DFT results

ordered Si<sub>0.5</sub>Ge<sub>0.5</sub>O<sub>2</sub> (I-4) by r²SCAN → volume 15.3 Å³/atom
Yb3Ag2HgGe3 (Amm2) by GGA-PBEsol (remark: doubtful: the average over energy may be far from the value at the Fermi level itself, and can even change the other way) → density of states within about 0.4 eV of the Fermi level 4.426 states/eV per atom
ordered In<sub>0.5</sub>Ga<sub>0.5</sub>N (Pmc2<sub>1</sub>) by LDA → mean electron effective mass 0.08 m_e
Cd5SnSe4Te2 (Pmm2) by GGA-PBEsol → density of states within about 0.4 eV of the Fermi level 0.299 states/eV per atom
ordered Sn<sub>0.25</sub>Ge<sub>0.5</sub>Si<sub>0.25</sub>C (I-42m) by PET-OMAD-S (machine-learned potential) → energy relative to the I-4 order -13.27 meV/atom
PbHfS<sub>3</sub> (R3c), -2.4% biaxial strain in the (0001) plane by HSE06 → lattice constant a 6.753 Å, lattice constant c 17.69 Å, density 6.872 g/cm³, mean distance to the nearest neighbour 2.556 Å, shortest distance from Pb to its first shell of neighbours 2.910 Å, longest distance from Pb to its first shell of neighbours 2.937 Å; vs lab value: unstrained PbHfS3 (orthorhombic, Pnma): density 6.84 g/cm³ (X-ray density)
Cs2KPb2Cl8 (P-1) by PET-MAD-S 1.6 (machine-learned potential) → lowest optical phonon at the zone centre (negative if imaginary) 30.33 cm⁻¹
MgPb<sub>3</sub>Se<sub>2</sub>Te<sub>2</sub> (R3m), -1% biaxial strain in the (10-10) plane by HSE06 → calculated smallest direct gap 1.053 eV, energy relative to the unstrained cell 1.430 meV/atom, mean in-plane stress, positive in tension -0.771 GPa
BaCaP (P4/nmm) by GGA-PBEsol → bulk modulus 35 GPa
ordered Cd<sub>0.5</sub>Zn<sub>0.5</sub>Se<sub>0.875</sub>Te<sub>0.125</sub> (P3m1) by r²SCAN → volume 26.5 Å³/atom
NiFe (Pm-3m) by GGA-PBEsol → density 8.541 g/cm³, mean distance to the nearest neighbour 2.437 Å, lattice constant a 2.813 Å, mean distance from the Ni site to its 8 nearest neighbours 2.437 Å; vs lab value: NiFe (tetrataenite, P4/mmm): density 8.28 g/cm³
MgInGaSiO<sub>6</sub> (R3) by BEEF-vdW → volume 10.3 Å³/atom
MnIn<sub>2</sub>SnO<sub>6</sub> (R3) by r²SCAN → density of states within about 0.2 eV of the Fermi level 0.124 states/eV per atom, spin polarisation near the Fermi level 99.72 %, largest spin moment on one atom 4.527 μB
cubic lanthanum gallium oxide by GGA-PBEsol → formation energy -2.76 eV/atom
titanium monosilicide (Pm-3m) by rMS-RPBEl → density of states within about 0.2 eV of the Fermi level 1.441 states/eV per atom, mean Fermi velocity 2.573 10⁵ m/s
ordered Mo<sub>0.5</sub>W<sub>0.5</sub>C (P-6m2), on the lattice of NbMoC2 by HSE06 → elastic constant C33 892.8 GPa, elastic constant C44 273.4 GPa, Poisson's ratio (Hill average) 0.192, longitudinal speed of sound in a polycrystal 7.556 km/s, transverse speed of sound in a polycrystal 4.663 km/s, elastic Debye temperature 694.7 K
MoCr<sub>2</sub>C (Cmcm) by SG4 → calculated band gap 0.00 eV
Y2CoCuO6 (R-3) by PET-OMat-S (machine-learned potential) → lowest optical phonon at the zone centre (negative if imaginary) 50.48 cm⁻¹
Y<sub>2</sub>S<sub>2</sub>Se (R-3m), on the lattice of Bi2S2Se by rev-vdW-DF2 → elastic constant C33 22.31 GPa, elastic constant C44 4.30 GPa, Poisson's ratio (Hill average) 0.266
CaHF (Pmmn) by LAK → onset of strong absorption (10 per μm) 4.888 eV, reflectance at 589 nm 6.808 %, refractive index at 589 nm 1.706, extinction coefficient at 589 nm 0.000, refractive index at 193 nm 1.929, extinction coefficient at 193 nm 0.699
La<sub>2</sub>NiVO<sub>6</sub> (R-3) by r2SCAN+rVV10 → volume 11.7 Å³/atom
K<sub>2</sub>MgCoH<sub>6</sub> (P-3m1) by HSE06 → density of states within about 0.2 eV of the Fermi level 0.242 states/eV per atom, shear modulus (Hill average) 15.30 GPa, Young's modulus (Hill average) 37.01 GPa, elastic constant C11 34.45 GPa, elastic constant C12 11.37 GPa, elastic constant C13 1.30 GPa
In<sub>6</sub>AsN<sub>5</sub> (P31m) by LAK → volume 18.0 Å³/atom
Ti<sub>3</sub>Ni<sub>4</sub>Ge<sub>4</sub> (Immm), +1% biaxial strain in the (001) plane by vdW-DF3-opt1 → density of states within about 0.4 eV of the Fermi level 0.611 states/eV per atom, energy relative to the unstrained cell 2.418 meV/atom, mean in-plane stress, positive in tension 3.128 GPa
La<sub>3</sub>Ag<sub>2</sub>NiSn<sub>3</sub> (P-62m) by SG4 → volume 23.8 Å³/atom
4H-carborundum, +1.5% shear strain between [1-100] and [11-20] by GW (G0W0@r2SCAN) → calculated band gap 3.19 eV; vs lab value: unstrained SiC (4H, P63mc): band gap 3.26 eV (below 5 K)
tungsten(IV) oxydichloride (C2/m), at 6 GPa by rev-vdW-DF2 → volume 16.9 Å³/atom
NiSb4Te7 (P-3m1) by WC (remark: doubtful: the average over energy may be far from the value at the Fermi level itself, and can even change the other way) → density of states within about 0.4 eV of the Fermi level 0.463 states/eV per atom
TaFe4Au (F-43m) by PBEsol+DMFT → largest lasting moment of a d shell in the paramagnet 1.142 μB, largest instantaneous moment of a d shell 2.051 μB, mass enhancement of the quasiparticles 2.699
KBa<sub>2</sub>BiO<sub>5</sub> (Immm) by GGA-PBEsol (remark: without LO-TO splitting) → highest zone-center phonon frequency 545 cm-1
chalcopyrite-type zinc silicon diphosphide, -0.8% biaxial strain in the (110) plane by GGA-PBEsol → hole mass (harmonic mean over directions) 0.268 m_e, energy relative to the unstrained cell 1.482 meV/atom, mean in-plane stress, positive in tension -1.597 GPa; vs lab value: unstrained ZnSiP2 (I-42d): hole mass 0.4 m_e
Hf<sub>2</sub>W<sub>2</sub>N<sub>3</sub> (Imm2), -2% biaxial strain in the (010) plane by r²SCAN → density of states within about 0.2 eV of the Fermi level 0.451 states/eV per atom, energy relative to the unstrained cell 21.97 meV/atom, mean in-plane stress, positive in tension -15.28 GPa